Computed values

Ag8Zr (I4/mmm); SevenNet-l3i5 (machine-learned potential) (remark: without LO-TO splitting); ω_max(Γ): 142 cm⁻¹
CuAlF6 (P-3), -1.6% biaxial strain in the (0001) plane; PBEsol (remark: doubtful); magnetic moment: 0.08 μ_B/atom
trigonal Zr3IrCo2 (P-3m1, #164); r2SCAN (remark: not the ground state); electronic DOS in a window of about ±0.4 eV centered on the Fermi energy: 0.536 states/eV per atom; degree of spin polarisation around EF: 47.13 %; largest local spin magnetic moment μ_spin: 1.593 μB
cubic NpP (Fm-3m, #225); PBEsol; electronic DOS in a window of about ±0.2 eV centered on the Fermi energy: 3.304 states/eV per atom; mean carrier speed at the Fermi energy: 0.914 10⁵ m/s; degree of spin polarisation around EF: 87.43 %; isotropic shear modulus μ (Hill approximation): 35.25 GPa; VRH Young's modulus: 94.99 GPa; elastic tensor component C11: 279.3 GPa
C12H12Br2Cl2AuN2 (P-1), +2.4% uniaxial strain along [100]; optB88-vdW; electronic DOS in a window of about ±0.4 eV centered on the Fermi energy: 0.091 states/eV per atom
trigonal CoNi3Sn2 (P-3m1, #164); HSE06; calculated band gap: 0.00 eV
hexagonal MnCoSi (P-62m, #189); MACE-MPA-0 (machine-learned potential); B0: 157 GPa
MoAg4 (I4/mmm); EAM (force field) (remark: without LO-TO splitting); ω_max(Γ): 185 cm⁻¹
Sr2IrCu (R3m); PBEsol; calculated band gap: 0.00 eV
VCo2Si3 (R3m); r2SCAN; cell volume per atom: 12.9 Å^3/atom
tetragonal Ba3Bi2O7 (I4/mmm, #139), +1% isotropic strain within the (001) plane; PBEsol; cell volume per atom: 17.7 Å^3/atom
hexagonal Zr6RuSi2 (P-62m, #189); LDA; E_form: -0.62 eV/atom
La3PdNi2 (P4/mmm); PBEsol; frequency of the lowest Γ-point optical mode (negative values denote imaginary frequencies): 24.95 cm⁻¹
tetragonal Cd2PbSiBi4 (I-42m, #121); LDA; electronic DOS in a window of about ±0.2 eV centered on the Fermi energy: 0.362 states/eV per atom
hexagonal Ta6GaAl (P-6m2, #187), cell parameters taken from Zr6GaAl; r2SCAN; average distance from each atom to its closest neighbor: 2.950 Å; average distance from the Ta site to its 12 nearest neighbors: 3.080 Å
Bi3MnFeSb3O14 (R-3m); PBEsol (remark: not the ground state); E_form: -1.41 eV/atom
tetragonal WNi8 (I4/mmm, #139), uniaxial strain ε = -1.2% along [100]; optB88-vdW; electronic DOS in a window of about ±0.2 eV centered on the Fermi energy: 1.182 states/eV per atom
GaCl3 (P-1), at 8 GPa; rev-vdW-DF2; median optical transition energy: 8.426 eV
Pb3Zn2S2Te3 (Cm); TM (remark: doubtful: it includes the strain energy of another functional's geometry); E_form: -0.35 eV/atom
orthorhombic TaNbNi2Si2 (Pmn2_1, #31), 16 GPa; PET-MAD-S 1.6 (machine-learned potential); cell volume per atom: 12.4 Å^3/atom
monoclinic Zr8Co2N (C2/m, #12), uniaxial strain ε = -1.2% along [010]; vdW-DF (remark: doubtful: the average over energy may be far from the value at the Fermi level itself, and can even change the other way); electronic DOS in a window of about ±0.4 eV centered on the Fermi energy: 0.945 states/eV per atom
CO2 (R-3c); SCAN+rVV10 (remark: doubtful: it includes the strain energy of another functional's geometry); E_form: -1.36 eV/atom
rhombohedral In2Ga2BAs5 (R3m, #160), -4.5% isotropic strain within the (0001) plane; MACE-MPA-0 (machine-learned potential); cell volume per atom: 22.8 Å^3/atom
cubic Sr3SiS (Pm-3m, #221); r2SCAN; density: 3.090 g/cc; average distance from each atom to its closest neighbor: 3.020 Å; unit-cell parameter a: 5.578 Å; average distance from the Si site to its 12 nearest neighbors: 3.944 Å